Relaxed structures from a DFT study of these cases:
- an N dangling bond (backed by two Si and one Ga) with added F near the interface of Si3N4 on the polar faces of Al0.25Ga0.75N
- an N dangling bond (backed by two Si and one Ga) near the interface of Si3N4 on the polar faces of Al0.25Ga0.75N

They can include metastable forms and reference structures, such as a clean host or a free molecule. Learned potentials proposed many of the starting structures, and made any amorphous part.

A periodic cell (Al20Ga55H20N146Si50, charge -1), relaxed in r2SCAN:
291
Lattice="11.4786 0 0 -0.4415 11.4701 0 -0.3003 -0.2072 23.7841" pbc="T T T"
H 7.269 10.316 0.014
N 10.197 1.203 0.471
N 0.042 6.632 0.539
N 9.175 4.411 0.679
N 6.99 1.981 0.777
N 3.831 2.717 0.831
N 0.75 3.524 0.835
N 6.091 5.029 0.767
N 2.125 8.898 0.833
N 10.561 9.681 0.813
N 4.304 11.08 0.772
N 1.635 0.417 0.937
N 3.102 5.806 0.937
N 8.302 7.372 0.914
N 5.243 8.043 0.904
N 7.467 10.423 0.998
Ga 8.742 2.499 1.238
Al 0.404 1.68 1.349
Ga 10.139 7.857 1.327
Al 9.248 10.97 1.306
Ga 6.535 0.279 1.418
Ga 3.358 0.895 1.431
Ga 5.688 3.189 1.393
Ga 10.951 4.873 1.397
Ga 7.835 5.573 1.444
Al 4.763 6.269 1.446
Ga 1.791 7.048 1.371
Al 0.839 10.188 1.406
Ga 2.579 4.099 1.452
Ga 6.986 8.633 1.538
Ga 3.901 9.332 1.489
N 8.788 2.513 3.246
N 9.225 10.935 3.224
N 0.357 1.753 3.264
N 5.66 3.319 3.35
N 10.963 4.843 3.308
N 10.101 7.839 3.286
N 0.859 10.073 3.316
N 6.525 0.204 3.364
N 3.489 0.952 3.376
N 2.575 4.055 3.398
N 7.823 5.545 3.365
N 4.822 6.326 3.366
N 1.735 7.109 3.366
N 6.946 8.61 3.445
N 3.896 9.317 3.413
Ga 1.683 0.443 3.918
Ga 10.095 1.239 3.938
Ga 6.995 2.011 3.93
Al 3.041 5.825 3.926
Ga 10.544 9.647 3.926
Ga 3.901 2.751 3.985
Ga 0.804 3.516 3.964
Ga 9.2 4.284 3.951
Al 6.085 5.053 3.972
Ga -0.034 6.606 3.991
Ga 8.33 7.34 3.977
Al 5.214 8.075 4.012
Al 2.136 8.852 3.993
Ga 7.453 10.432 3.967
Ga 4.342 11.141 4.032
N 2.997 5.837 5.847
N 1.691 0.454 5.885
N 10.093 1.222 5.886
N 6.984 1.952 5.896
N 3.892 2.744 5.922
N 0.773 3.54 5.914
N 9.25 4.295 5.897
N 6.104 5.036 5.853
N -0.033 6.553 5.938
N 8.332 7.354 5.91
N 5.189 8.123 5.889
N 2.163 8.845 5.891
N 10.531 9.645 5.874
N 7.418 10.45 5.916
N 4.367 11.122 5.979
Al 6.545 0.209 6.536
Ga 8.757 2.493 6.516
Ga 5.665 3.252 6.539
Ga 2.568 4.043 6.53
Al 10.98 4.795 6.525
Ga 7.868 5.55 6.503
Ga 4.773 6.311 6.524
Al 1.72 7.088 6.495
Ga 10.11 7.867 6.535
Ga 6.973 8.638 6.509
Al 3.892 9.359 6.526
Ga 0.828 10.137 6.547
Ga 9.207 10.911 6.544
Ga 3.452 0.958 6.566
Ga 0.381 1.734 6.556
N 6.534 0.211 8.434
N 10.99 4.782 8.416
N 7.819 5.543 8.434
N 1.725 7.085 8.38
N 6.941 8.618 8.448
N 3.92 9.318 8.411
N 3.419 0.99 8.519
N 0.411 1.694 8.517
N 8.753 2.495 8.451
N 5.625 3.274 8.485
N 2.611 3.994 8.484
N 4.827 6.303 8.477
N 10.102 7.901 8.472
N 0.841 10.177 8.51
N 9.207 10.906 8.49
Ga 9.196 4.303 9.037
Ga -0.041 6.593 9.033
Ga 8.309 7.348 9.022
Al 5.218 8.077 9.038
Ga 10.083 1.228 9.114
Ga 6.973 1.997 9.111
Al 3.9 2.744 9.125
Ga 0.842 3.507 9.143
Al 6.101 5.013 9.072
Ga 3.02 5.802 9.101
Ga 2.151 8.848 9.116
Ga 7.421 10.403 9.094
Ga 4.307 11.126 9.077
Al 1.709 0.442 9.158
Ga 10.554 9.685 9.195
N 8.337 7.369 10.926
N 5.205 8.07 10.919
N 10.064 1.285 11.05
N 3.905 2.743 11.008
N 9.192 4.308 10.953
N 6.122 4.972 10.956
N 2.962 5.827 11.04
N -0.019 6.632 10.951
N 4.262 11.036 11.009
N 1.658 0.432 11.056
N 7.044 1.978 11.062
N 0.815 3.483 11.134
N 2.175 8.795 11.079
N 7.423 10.403 11.051
N 10.549 9.742 11.206
Ga 10.964 4.854 11.538
Ga 6.459 0.175 11.599
Al 8.785 2.572 11.588
Ga 7.844 5.604 11.595
Ga 4.784 6.245 11.576
Ga 10.092 7.89 11.604
Ga 6.976 8.587 11.568
Al 3.927 9.257 11.608
Ga 3.443 0.953 11.724
Al 0.35 1.69 11.651
Al 1.671 7.055 11.681
Ga 5.675 3.199 11.751
Ga 2.616 4.032 11.806
Ga 9.123 11.021 11.769
Ga 0.938 10.113 11.862
H 0.248 1.481 13.23
H 3.458 0.995 13.277
N 6.12 0.111 13.43
N 9.013 2.937 13.381
N 10.791 5.208 13.458
N 8.086 5.776 13.499
N 5.016 6.076 13.464
N 1.391 7.152 13.549
N 9.992 7.827 13.498
N 6.973 8.271 13.451
N 4.059 8.682 13.555
N 5.491 3.09 13.716
N 2.94 4.313 13.664
N 9.034 0 13.802
N 1.566 9.825 13.816
H -0.016 4.544 13.877
Si 9.138 4.557 13.938
Si 8.395 7.415 14.004
Si 5.487 7.584 14.042
H 4.268 9.612 13.957
Si -0.216 6.845 14.115
Si 4.612 4.563 14.2
H 0.455 2.665 14.302
Si 2.382 8.343 14.313
Si 5.716 1.507 14.434
H 9.325 10.971 14.358
Si 6.96 11.228 14.494
Si 8.876 1.736 14.572
N 0.558 3.405 15.008
Si 2.178 3.926 15.115
Si 0.905 10.611 15.109
N 7.325 1.405 15.198
N 1.546 0.809 15.387
N 10.679 10.663 15.536
N 9.209 4.319 15.607
N 3.348 2.775 15.74
N 8.463 7.868 15.712
N 4.695 0.526 15.765
N 10.123 1.845 15.787
N 5.69 7.661 15.755
N 6.583 10.192 15.777
N 4.723 4.842 15.949
N -0.384 6.803 15.872
Si 10.629 3.47 16.03
N 2.809 8.056 16.006
Si -0.073 0.821 16.142
Si 3.055 1.198 16.132
H 9.028 5.109 16.211
N 1.953 5.275 16.256
Si 7.032 8.606 16.282
Si 9.802 7.593 16.746
Si 4.374 7.944 16.743
Si 4.545 3.363 16.847
N 1.283 10.023 16.753
Si 5.263 10.898 16.751
H 6.436 2.098 16.939
Si 3.457 5.405 17.042
Si 0.506 5.768 17.006
Si -0.365 10.206 17.151
Si 2.515 9.176 17.447
N 4.246 9.597 17.375
N 11.078 4.225 17.474
N 5.71 2.395 17.6
H 6.808 6.051 17.694
N 2.619 1.357 17.792
N 10.296 8.925 17.794
N -0.133 0.319 17.871
N 9.396 6.445 17.945
N 6.86 0.133 18.031
N 4.058 6.716 17.951
N 7.084 8.779 18.002
N 3.501 4.029 18.073
H 2.072 0.613 18.197
H 8.782 2.141 18.44
N 0.604 6.76 18.449
Si 7.927 5.999 18.648
Si 7.372 10.37 18.729
Si 2.673 2.746 18.785
Si 10.065 3.895 18.906
Si 5.931 1.287 19.005
N 9.644 2.213 18.978
N 8.356 4.437 19.201
Si 10.566 6.522 19.225
N 2.113 8.859 19.192
Si 10.365 0.691 19.272
N 8.979 10.679 19.364
Si 10.112 9.305 19.495
Si 6.501 8.136 19.563
Si 4.273 6.287 19.666
N 4.983 -0.047 19.814
N 1.291 3.036 19.817
Si 1.607 7.279 19.795
N 10.927 4.988 19.938
N 3.792 2.324 20
N 5.428 4.917 20.028
N 2.564 5.873 20.136
N 7.498 6.874 20.101
N 4.895 7.935 20.124
N 6.395 2.486 20.241
N 9.903 7.781 20.175
N 6.641 9.764 20.17
Si 7.109 4.053 20.294
N 2.144 0.326 20.369
Si 1.72 10.072 20.434
Si 1.125 4.663 20.465
N -0.026 9.895 20.456
Si 3.776 0.757 20.649
Si 4.891 3.384 20.612
Si 4.784 9.748 20.652
Si 1.128 1.607 20.902
N 10.987 0.946 20.997
H -0.385 10.71 20.969
Si 8.693 7.384 21.32
N 0.706 7.379 21.424
H 0.164 8.243 21.381
N 3.14 9.883 21.532
Si 7.262 10.102 21.767
N 8.367 0.291 22.013
N 7.349 4.33 22.037
N 0.775 4.836 22.183
N 9.545 6.038 22.219
N 8.207 8.756 22.179
H 7.563 0.836 22.346
N 4.072 0.948 22.332
N 4.509 3.658 22.273
N 5.534 10.156 22.261
Si 9.808 1.264 22.366
N 1.667 2.303 22.393
N 10.107 3.044 22.378
H 5.476 6.152 22.4
Si -0.162 6.249 22.499
Si 8.958 4.413 22.687
Si 5.766 4.759 22.796
Si 4.05 10.833 22.805
Si 3.423 2.42 22.893
Si 0.371 3.356 22.894
H 1.899 8.67 23.595
H 10.206 9.449 23.573
H 7.946 7.322 23.687
H 4.972 7.893 23.667

A periodic cell (Al20Ga55H20N146Si50, charge +1), relaxed in r2SCAN:
291
Lattice="11.4786 0 0 -0.4415 11.4701 0 -0.3003 -0.2072 23.7841" pbc="T T T"
H 7.267 10.308 0.016
N 10.198 1.203 0.469
N 0.042 6.633 0.539
N 9.174 4.41 0.68
N 6.989 1.981 0.775
N 3.832 2.717 0.833
N 0.75 3.524 0.836
N 6.089 5.028 0.768
N 2.126 8.899 0.834
N 10.562 9.681 0.813
N 4.301 11.084 0.773
N 1.636 0.421 0.949
N 8.301 7.37 0.917
N 5.242 8.043 0.905
N 3.097 5.805 0.956
N 7.466 10.422 1
Ga 8.738 2.499 1.244
Ga 10.136 7.859 1.332
Al 9.247 10.967 1.309
Ga 6.538 0.278 1.423
Ga 3.365 0.896 1.442
Al 0.397 1.684 1.355
Ga 5.69 3.189 1.401
Ga 10.949 4.873 1.403
Ga 7.836 5.573 1.449
Ga 1.783 7.056 1.379
Al 0.836 10.183 1.409
Ga 2.574 4.088 1.462
Al 4.771 6.273 1.452
Ga 6.986 8.632 1.544
Ga 3.902 9.332 1.493
N 8.788 2.512 3.248
N 9.225 10.934 3.225
N 0.358 1.751 3.267
N 10.963 4.842 3.311
N 10.101 7.838 3.289
N 0.86 10.074 3.316
N 6.526 0.203 3.367
N 3.488 0.951 3.382
N 5.661 3.316 3.354
N 2.575 4.055 3.402
N 7.822 5.543 3.368
N 4.82 6.324 3.369
N 1.736 7.107 3.368
N 6.946 8.608 3.45
N 3.896 9.317 3.416
Ga 1.682 0.441 3.924
Ga 10.094 1.237 3.939
Ga 6.996 2.009 3.935
Al 3.041 5.824 3.935
Ga 10.544 9.646 3.927
Ga 3.903 2.75 3.991
Ga 0.803 3.514 3.968
Ga 9.199 4.282 3.954
Al 6.085 5.051 3.976
Ga -0.036 6.605 3.993
Ga 8.33 7.338 3.979
Al 5.214 8.075 4.015
Al 2.137 8.853 3.995
Ga 7.453 10.43 3.969
Ga 4.344 11.139 4.035
N 1.692 0.452 5.892
N 10.094 1.22 5.889
N 6.985 1.95 5.901
N 3.892 2.742 5.929
N 0.775 3.537 5.92
N 9.25 4.292 5.901
N 6.103 5.034 5.859
N 2.997 5.834 5.855
N -0.031 6.55 5.942
N 8.333 7.351 5.913
N 5.189 8.119 5.894
N 2.163 8.842 5.895
N 10.533 9.643 5.876
N 7.419 10.448 5.919
N 4.367 11.12 5.984
Al 6.545 0.206 6.534
Ga 8.759 2.491 6.514
Ga 5.667 3.25 6.538
Ga 2.569 4.04 6.531
Al 10.981 4.793 6.523
Ga 7.869 5.548 6.5
Ga 4.774 6.309 6.525
Al 1.72 7.085 6.495
Ga 10.11 7.865 6.53
Ga 6.974 8.635 6.505
Al 3.892 9.356 6.525
Ga 0.828 10.134 6.544
Ga 9.208 10.909 6.539
Ga 3.453 0.955 6.566
Ga 0.381 1.73 6.555
N 6.535 0.207 8.438
N 10.992 4.778 8.42
N 7.82 5.539 8.437
N 1.727 7.079 8.387
N 6.942 8.614 8.45
N 3.92 9.315 8.416
N 3.421 0.987 8.527
N 0.414 1.692 8.523
N 8.755 2.491 8.454
N 5.626 3.269 8.493
N 2.612 3.99 8.495
N 4.826 6.298 8.486
N 10.103 7.896 8.472
N 0.843 10.175 8.514
N 9.209 10.904 8.491
Ga 9.197 4.3 9.027
Ga -0.042 6.59 9.026
Ga 8.31 7.346 9.012
Al 5.22 8.075 9.029
Ga 10.085 1.225 9.107
Ga 6.977 1.992 9.099
Al 3.902 2.737 9.118
Ga 0.84 3.503 9.134
Al 6.104 5.009 9.064
Ga 3.021 5.797 9.094
Ga 2.151 8.845 9.106
Ga 7.425 10.399 9.081
Ga 4.309 11.121 9.068
Al 1.711 0.439 9.156
Ga 10.555 9.68 9.18
N 8.338 7.367 10.923
N 5.207 8.064 10.92
N 3.91 2.737 11.02
N 9.193 4.304 10.951
N 6.126 4.969 10.962
N -0.019 6.629 10.951
N 7.426 10.399 11.047
N 4.264 11.03 11.012
N 1.665 0.431 11.067
N 10.07 1.284 11.052
N 7.045 1.973 11.064
N 0.821 3.483 11.145
N 2.969 5.818 11.057
N 2.174 8.787 11.08
N 10.55 9.737 11.201
Ga 10.961 4.854 11.526
Ga 6.465 0.167 11.578
Al 8.789 2.569 11.578
Ga 7.854 5.604 11.578
Ga 4.795 6.246 11.554
Ga 10.092 7.888 11.591
Ga 6.98 8.586 11.553
Al 3.924 9.25 11.593
Ga 3.449 0.937 11.72
Al 0.351 1.688 11.651
Ga 5.688 3.197 11.726
Al 1.667 7.053 11.668
Ga 9.129 11.015 11.746
Ga 2.622 4.022 11.763
Ga 0.931 10.106 11.839
H 0.254 1.504 13.239
H 3.501 0.999 13.284
N 6.132 0.107 13.422
N 9 2.938 13.377
N 6.967 8.275 13.447
N 10.772 5.209 13.452
N 8.067 5.779 13.499
N 5.017 6.073 13.468
N 9.988 7.82 13.492
N 1.401 7.116 13.557
N 4.052 8.67 13.555
N 5.478 3.079 13.725
N 2.991 4.295 13.703
N 9.04 -0.004 13.799
N 1.548 9.794 13.816
H -0.042 4.538 13.864
Si 9.125 4.556 13.935
Si 8.39 7.42 14.004
Si 5.487 7.606 14.044
H 4.254 9.602 13.957
Si -0.23 6.834 14.116
Si 4.675 4.566 14.228
H 0.46 2.684 14.293
Si 2.38 8.329 14.318
H 9.335 10.966 14.349
Si 5.719 1.484 14.428
Si 6.973 11.212 14.484
Si 8.888 1.729 14.555
N 0.548 3.427 15.003
Si 0.894 10.594 15.107
N 7.327 1.398 15.182
Si 2.139 3.972 15.165
N 1.549 0.8 15.376
N 10.673 10.664 15.536
N 9.194 4.324 15.607
N 4.694 0.555 15.748
N 8.461 7.873 15.71
N 10.124 1.851 15.776
N 3.295 2.816 15.77
N 5.689 7.662 15.756
N 6.573 10.19 15.769
N -0.387 6.808 15.871
Si 10.612 3.479 16.033
N 4.743 4.838 15.962
N 2.812 8.05 16.01
Si -0.084 0.818 16.138
Si 3.056 1.192 16.102
H 9.012 5.116 16.208
N 1.957 5.308 16.269
Si 7.033 8.605 16.29
Si 4.378 7.954 16.75
N 1.278 10.019 16.748
Si 9.798 7.598 16.751
Si 5.268 10.91 16.753
H 6.452 2.108 16.949
Si 4.567 3.374 16.869
Si 0.489 5.783 17.019
Si 3.464 5.425 17.059
Si -0.369 10.207 17.155
N 4.234 9.615 17.354
N 11.081 4.231 17.471
Si 2.506 9.18 17.457
N 5.71 2.387 17.598
H 6.813 6.051 17.691
N 2.614 1.366 17.768
N 10.292 8.929 17.795
N -0.121 0.329 17.868
N 9.399 6.447 17.948
N 6.854 0.138 18.024
N 4.073 6.727 17.957
N 7.077 8.784 18.003
H 1.941 0.68 18.093
N 3.499 4.027 18.06
H 8.763 2.148 18.48
N 0.601 6.77 18.453
Si 7.928 6 18.651
Si 7.371 10.375 18.732
Si 2.676 2.743 18.795
Si 10.065 3.9 18.909
Si 5.923 1.284 19.022
N 9.652 2.218 18.97
N 8.36 4.438 19.201
Si 10.564 6.527 19.236
N 2.116 8.861 19.189
Si 10.367 0.698 19.277
N 8.98 10.688 19.353
Si 10.108 9.31 19.499
Si 6.507 8.141 19.572
Si 4.283 6.296 19.683
N 4.986 -0.055 19.809
N 1.306 3.038 19.82
Si 1.607 7.283 19.801
N 10.937 4.99 19.934
N 3.827 2.309 19.964
N 5.427 4.913 20.014
N 2.569 5.873 20.124
N 7.5 6.875 20.101
N 4.898 7.941 20.128
N 6.407 2.487 20.239
N 9.898 7.787 20.18
N 6.645 9.769 20.173
N 2.145 0.335 20.343
Si 7.119 4.053 20.301
N -0.024 9.899 20.449
Si 1.72 10.079 20.428
Si 1.131 4.665 20.472
Si 3.777 0.749 20.646
Si 4.9 3.381 20.615
Si 4.786 9.749 20.661
Si 1.127 1.603 20.906
N 10.989 0.946 20.994
H -0.385 10.711 20.969
Si 8.693 7.385 21.331
N 0.706 7.377 21.416
H 0.17 8.245 21.381
N 3.136 9.895 21.525
Si 7.262 10.108 21.775
N 8.366 0.296 22.01
N 7.348 4.333 22.037
N 0.781 4.836 22.185
N 9.549 6.037 22.215
N 8.205 8.759 22.179
N 4.072 0.953 22.324
N 4.503 3.658 22.267
N 5.53 10.159 22.26
H 7.564 0.838 22.355
Si 9.806 1.265 22.377
N 1.667 2.3 22.393
N 10.109 3.045 22.375
H 5.467 6.146 22.394
Si -0.161 6.249 22.506
Si 8.958 4.412 22.693
Si 5.764 4.758 22.802
Si 4.05 10.838 22.811
Si 3.423 2.419 22.899
Si 0.368 3.356 22.898
H 1.9 8.668 23.596
H 10.205 9.448 23.573
H 7.941 7.319 23.69
H 4.975 7.895 23.668

A periodic cell (Al20Ga55H20N146Si50, charge -1), relaxed in HSE06:
291
Lattice="11.4786 0 0 -0.4415 11.4701 0 -0.3003 -0.2072 23.7841" pbc="T T T"
H 7.296 10.311 0.016
N 10.2 1.204 0.471
N 0.04 6.633 0.533
N 9.175 4.411 0.676
N 6.993 1.981 0.797
N 3.832 2.716 0.828
N 0.753 3.524 0.832
N 6.091 5.028 0.764
N 2.124 8.9 0.843
N 10.563 9.682 0.825
N 4.306 11.076 0.766
N 8.306 7.373 0.918
N 5.245 8.042 0.913
N 1.637 0.416 0.953
N 3.101 5.807 0.958
N 7.472 10.42 1.003
Ga 8.745 2.499 1.241
Ga 10.141 7.857 1.334
Al 9.252 10.971 1.316
Ga 6.539 0.274 1.419
Ga 3.364 0.894 1.43
Al 0.406 1.68 1.353
Ga 5.688 3.192 1.394
Ga 10.953 4.873 1.393
Ga 7.835 5.574 1.442
Ga 1.788 7.05 1.374
Al 0.839 10.19 1.422
Ga 2.58 4.096 1.455
Al 4.764 6.268 1.454
Ga 6.988 8.631 1.544
Ga 3.901 9.33 1.493
N 8.792 2.514 3.249
N 9.227 10.935 3.232
N 0.358 1.754 3.268
N 10.963 4.844 3.305
N 10.101 7.838 3.292
N 0.861 10.072 3.327
N 6.527 0.202 3.365
N 3.494 0.952 3.377
N 5.661 3.319 3.351
N 2.575 4.052 3.4
N 7.825 5.545 3.364
N 4.826 6.326 3.372
N 1.733 7.109 3.368
N 6.948 8.61 3.45
N 3.897 9.318 3.417
Ga 1.687 0.444 3.917
Ga 10.097 1.24 3.941
Ga 6.997 2.01 3.928
Al 3.041 5.825 3.923
Ga 10.545 9.644 3.932
Ga 3.903 2.752 3.988
Ga 0.803 3.519 3.965
Ga 9.202 4.284 3.952
Al 6.088 5.052 3.975
Ga -0.034 6.604 3.994
Ga 8.329 7.338 3.981
Al 5.215 8.075 4.016
Al 2.139 8.85 3.997
Ga 7.452 10.432 3.971
Ga 4.345 11.14 4.035
N 2.998 5.835 5.847
N 1.693 0.454 5.886
N 10.094 1.221 5.889
N 6.986 1.952 5.895
N 3.893 2.743 5.924
N 0.774 3.539 5.915
N 9.25 4.294 5.898
N 6.106 5.035 5.856
N -0.033 6.552 5.94
N 8.333 7.353 5.914
N 5.191 8.121 5.892
N 2.164 8.844 5.895
N 10.532 9.644 5.879
N 7.42 10.449 5.919
N 4.368 11.122 5.981
Al 6.546 0.208 6.538
Ga 8.758 2.492 6.517
Ga 5.666 3.251 6.538
Ga 2.569 4.043 6.529
Al 10.982 4.794 6.527
Ga 7.869 5.549 6.505
Ga 4.774 6.31 6.523
Al 1.722 7.085 6.495
Ga 10.111 7.866 6.539
Ga 6.973 8.638 6.512
Al 3.894 9.357 6.527
Ga 0.829 10.138 6.547
Ga 9.208 10.91 6.547
Ga 3.453 0.958 6.568
Ga 0.382 1.732 6.556
N 6.535 0.21 8.436
N 10.99 4.78 8.418
N 7.821 5.541 8.435
N 1.725 7.083 8.381
N 3.921 9.317 8.412
N 3.421 0.989 8.52
N 0.411 1.693 8.516
N 8.754 2.494 8.452
N 5.627 3.272 8.484
N 2.611 3.995 8.482
N 4.827 6.301 8.476
N 10.102 7.899 8.475
N 6.942 8.617 8.451
N 0.841 10.175 8.51
N 9.207 10.905 8.493
Ga 9.196 4.301 9.037
Ga -0.04 6.591 9.032
Ga 8.308 7.346 9.025
Al 5.22 8.075 9.037
Ga 10.084 1.227 9.112
Ga 6.974 1.997 9.111
Al 3.9 2.745 9.125
Ga 0.844 3.505 9.141
Al 6.101 5.012 9.073
Ga 3.021 5.801 9.102
Ga 2.152 8.846 9.113
Ga 7.421 10.402 9.096
Ga 4.31 11.124 9.076
Al 1.71 0.441 9.157
Ga 10.555 9.685 9.197
N 8.336 7.367 10.928
N 5.206 8.066 10.919
N 10.065 1.284 11.048
N 3.905 2.743 11.007
N 9.193 4.306 10.954
N 6.122 4.97 10.956
N 2.962 5.826 11.039
N -0.02 6.63 10.951
N 4.265 11.032 11.007
N 1.659 0.429 11.053
N 7.043 1.976 11.062
N 0.817 3.484 11.129
N 2.173 8.793 11.076
N 7.424 10.401 11.054
N 10.548 9.741 11.207
Ga 10.966 4.851 11.537
Ga 6.46 0.173 11.602
Al 0.352 1.691 11.643
Al 8.786 2.57 11.586
Ga 7.844 5.601 11.594
Ga 4.783 6.242 11.577
Ga 10.092 7.887 11.605
Ga 6.975 8.583 11.57
Al 3.925 9.251 11.602
Ga 3.445 0.95 11.715
Al 1.67 7.055 11.681
Ga 5.675 3.198 11.752
Ga 2.616 4.032 11.804
Ga 9.123 11.022 11.768
Ga 0.937 10.111 11.86
H 0.257 1.482 13.223
H 3.47 0.991 13.275
N 6.122 0.116 13.433
N 9.015 2.935 13.378
N 10.795 5.203 13.458
N 8.089 5.769 13.496
N 5.017 6.066 13.465
N 1.384 7.156 13.549
N 9.987 7.819 13.498
N 6.97 8.26 13.453
N 4.055 8.672 13.553
N 5.481 3.086 13.717
N 2.935 4.314 13.665
N 9.032 0.008 13.807
N 1.564 9.825 13.815
H -0.017 4.541 13.882
Si 9.145 4.554 13.932
Si 8.391 7.405 14.004
Si 5.484 7.575 14.04
H 4.267 9.6 13.951
Si -0.221 6.841 14.113
Si 4.603 4.556 14.204
H 0.462 2.664 14.313
Si 2.379 8.344 14.311
Si 5.711 1.507 14.438
H 9.322 10.983 14.363
Si 6.958 11.237 14.498
Si 8.876 1.741 14.574
N 0.562 3.405 15.015
Si 2.179 3.933 15.121
Si 0.91 10.612 15.111
N 7.324 1.408 15.199
N 1.55 0.809 15.392
N 10.685 10.668 15.534
N 9.211 4.314 15.599
N 3.348 2.781 15.74
N 8.459 7.864 15.712
N 4.697 0.535 15.764
N 10.128 1.846 15.783
N 5.687 7.661 15.753
N 6.583 10.195 15.777
N -0.391 6.799 15.869
Si 10.63 3.47 16.027
N 4.712 4.842 15.951
N 2.808 8.057 16.006
Si -0.068 0.822 16.14
Si 3.058 1.204 16.134
H 9.025 5.099 16.205
N 1.947 5.275 16.264
Si 7.028 8.607 16.275
Si 9.799 7.591 16.744
Si 4.374 7.947 16.74
Si 5.264 10.903 16.75
Si 4.539 3.365 16.849
N 1.282 10.023 16.751
H 6.421 2.087 16.936
Si 3.45 5.408 17.044
Si 0.493 5.767 17.007
Si -0.364 10.207 17.148
Si 2.515 9.175 17.44
N 4.243 9.6 17.365
N 11.069 4.231 17.473
N 5.7 2.389 17.597
H 6.806 6.06 17.7
N 2.616 1.366 17.791
N 10.295 8.925 17.787
N -0.133 0.32 17.868
N 9.398 6.444 17.946
N 4.054 6.721 17.949
N 6.848 0.136 18.03
N 7.08 8.783 17.998
N 3.504 4.034 18.079
H 2.068 0.623 18.194
N 0.6 6.762 18.445
H 8.775 2.149 18.471
Si 7.929 6.005 18.65
Si 7.366 10.374 18.722
Si 2.678 2.747 18.789
Si 10.065 3.904 18.904
Si 5.915 1.293 19.004
N 9.653 2.22 18.978
N 8.356 4.443 19.204
Si 10.565 6.527 19.227
N 2.115 8.857 19.185
Si 10.368 0.695 19.27
N 8.976 10.684 19.354
Si 10.108 9.31 19.483
Si 6.5 8.139 19.557
Si 4.27 6.292 19.661
N 4.984 -0.047 19.813
N 1.298 3.043 19.82
Si 1.602 7.28 19.786
N 10.93 4.993 19.936
N 3.799 2.316 19.998
N 5.425 4.922 20.038
N 2.561 5.877 20.131
N 7.496 6.877 20.099
N 4.895 7.94 20.116
N 6.393 2.496 20.233
N 9.897 7.788 20.172
N 6.64 9.766 20.165
Si 7.103 4.065 20.294
N 2.141 0.329 20.361
N -0.024 9.899 20.438
Si 1.721 10.073 20.42
Si 1.126 4.671 20.463
Si 4.892 3.382 20.612
Si 4.785 9.754 20.644
Si 3.773 0.749 20.651
Si 1.131 1.613 20.898
N 10.991 0.947 20.996
H -0.381 10.713 20.951
Si 8.689 7.387 21.316
N 0.695 7.375 21.406
H 0.147 8.233 21.354
N 3.143 9.896 21.517
Si 7.262 10.101 21.762
N 8.376 0.284 22.018
N 7.348 4.332 22.035
N 0.772 4.836 22.18
N 9.542 6.039 22.214
N 8.198 8.752 22.178
H 7.57 0.834 22.331
N 4.068 0.947 22.332
N 4.509 3.653 22.272
N 5.534 10.158 22.251
Si 9.814 1.261 22.37
N 1.668 2.305 22.392
N 10.108 3.041 22.383
H 5.468 6.149 22.4
Si -0.169 6.246 22.489
Si 8.957 4.413 22.687
Si 5.764 4.756 22.791
Si 4.052 10.833 22.798
Si 3.422 2.419 22.89
Si 0.369 3.356 22.892
H 1.891 8.68 23.607
H 10.214 9.456 23.588
H 7.953 7.328 23.693
H 4.975 7.885 23.678
